Calculated properties

When scheelite-type yttrium orthovanadate (-2% axial strain in the [001] direction) is calculated with r2SCAN, the computed smallest direct gap is 3.163 eV. In the lab, unstrained YVO4 (I41/amd) shows a band gap of 3.8 eV.
When rhombohedral ordered Mg0.2Cd0.8Se (R3m, No. 160) (under biaxial strain of +2.4% in the (0001) plane, other dimensions fixed) is calculated with HISS, the computed smallest direct gap is 2.030 eV, the energy relative to the unstrained cell is 11.99 meV/atom and the mean in-plane stress, positive in tension is 2.716 GPa.
When orthorhombic Al2SSe2 (Imm2, No. 44) (in the unit cell of Ga2SSe2) is calculated with r2SCAN, the computed smallest direct gap is 2.729 eV.
When orthorhombic CGeSi5Sn (Pmm2, No. 25) is calculated with PET-OMat-S (machine-learned potential), the shear modulus (Hill average) is 48.54 GPa, the Young's modulus (Hill average) is 121.3 GPa, the highest zone-centre vibration of the computed cell is 657.4 cm⁻¹, the energy of mixing from Sn2GeSi5 and C2GeSi5 in the Pmm2 structure is 140.4 meV/atom, the Poisson's ratio (Hill average) is 0.250 and the Vickers hardness (empirical estimate) is 7.329 GPa.
We ran HSE06 on monoclinic Al2GaV3Zn6 (C2/m, No. 12) ((001) biaxial strain, ε = -0.75%) and found that its volume is 14 Å³ per atom.
We ran r2SCAN on monoclinic NSbSr (P2_1/m, No. 11) and found that its lattice constant a is 5.457 Å, its lattice constant b is 4.417 Å, its lattice constant c is 6.036 Å, its density is 5.130 g/cm³, its mean distance to the nearest neighbour is 2.181 Å and its mean distance from Sr to its 4 nearest neighbours is 2.633 Å.
When Te2O2I7Br (P1) is calculated with sX-LDA, the mean electron effective mass is 0.45 electron masses.
We ran r2SCAN on C15b Laves phase Cu4MgSn ((001) biaxial strain, ε = +2%) and found that its volume is 15 Å³ per atom.